Computed values

According to HSE, the (010) surface of La2NSeF [C2/m] (8.1 Å film) has a calculated Eg (direct) of 2.631 eV. According to HISS, a (100) slab of orthorhombic Cs₂SnBrI₃ [Immm] (14.4 Å slab) has a calculated Eg (direct) of 1.924 eV. At the HSEsol level, a (110)-cut slab of GaN (around 8 angstroms thick, outermost gallium swapped out for scandium) shows a calculated Eg (direct) of 1.526 eV. According to HSEsol, a (010) slab of monoclinic MgHgZnTe₃ [Cm] (8.9 Å slab) has a calculated Eg (direct) of 2.267 eV. According to r²SCAN+rVV10+SOC, the (110) surface of InGaAsSb [P2221] (4.3 Å film) has a calculated Eg (direct) of 1.465 eV. At the r²SCAN level, a (001) slab of orthorhombic SnGeO₄ [Pmmm] (9.8 Å slab) shows a calculated Eg (direct) of 1.496 eV. According to HISS, a (101̄0) slab of hexagonal MgCdZnSe₃ [P6₃mc] (7.2 Å slab) has a calculated Eg (direct) of 3.024 eV. At the HISS level, a (001) slab of orthorhombic Ca₃TaN₃ [Cmcm] (5.1 Å slab) shows a calculated Eg (direct) of 1.725 eV. At the HSE12+SOC level, a (100) slab of tetragonal ThNCl [P4/nmm] (12.1 Å slab) shows a calculated Eg (direct) of 4.476 eV. At the HSE12 level, a (100) slab of orthorhombic SrMoO₄ [Cmcm] (7.6 Å slab) shows a calculated Eg (direct) of 6.381 eV. At the HSE level, Sr2SiO4 [P21/m] shows a calculated Eg (direct) of 6.167 eV. According to HSEsol, GaAlSe3 [C2/m] has a calculated Eg (direct) of 2.338 eV.